DFT results

crystal; system; functional; remark; result
hydroxylated α-cristobalite SiO₂(101) (single silanols, 4.9 OH/nm²); "reaction O-AlBr2* + H → O-AlBr* + HBr (ligand's removal by a hydrogen atom; following O-H* + AlBr3 → O-AlBr2* + HBr; the grafted Al is bonded to one O and one OH of the surface), computational cell spanning 1.63 nm^2"; r²SCAN+rVV10; -; "ε_HOMO of the product slab relative to the vacuum level after removal of any volatile product -5.09 eV; E_LUMO of the reacted slab vs. vacuum (any gas-phase product removed) -2.87 eV; difference in surface-normal dipole per cell, reacted surface without any gaseous product minus the step's starting surface (positive towards the vacuum) 0.13 e Å"
Si(100)-2×1 with the dangling bond of every dimer atom saturated by one H; "etch step (*Si)2(*SiH)SnH + HCl(g) → (*Si)2SnHCl + *SiH2 (HCl breaking the Sn-Si dimer bond; Sn in place of the reacting Si atom), lateral cell size: 1.18 nm²"; r²SCAN+rVV10; its k-points omit Γ, so the gap may be too wide; "E_HOMO (slab, before reaction, vs. vacuum) -5.16 eV; slab LUMO energy vs. vacuum before the reaction step -3.50 eV"
(0001)-oriented beta-Si₃N₄ with surface concentrations of 6.0 NH₂/nm2 and 6.0 NH/nm2; reaction N-H* + SiH2I2 → N-SiHI2* + H2 (first ligand exchange), computational cell spanning 1.50 nm^2; r²SCAN+rVV10; -; "ε_HOMO of the product slab relative to the vacuum level after removal of any volatile product -4.90 eV; E_LUMO of the reacted slab vs. vacuum (any gas-phase product removed) -1.84 eV; difference in surface-normal dipole per cell, reacted surface without any gaseous product minus the step's starting surface (positive towards the vacuum) -0.54 e Å"